Calculated properties

We ran r2SCAN meta-GGA on diffusion of the pair of substitutional P and a vacancy on Ti sites along the (113) twin boundary in C54 TiSi2 (axis convention a < b < c (shortest to longest)) (remark: not checked against measurements; the defect's lowest form includes an antisite, and might come apart) and found that its point-defect segregation energy from bulk TiSi2 (negative if exothermic) is -4.57 eV.
When diffusion of the pair of substitutional S and a vacancy on Si sites along the coincidence interface of C54 TiSi2(001) with Si-terminated 3C-SiC(111) (matched at 3:7 surface cells, rotated by 10.7°, SiC strained by 1.6% and 1%, with a the shortest axis and c the longest) is calculated with r2SCAN meta-GGA (remark: this method missed its lab check; an idealized interface), the point-defect segregation energy from bulk TiSi2 (negative if exothermic) is -2.49 eV.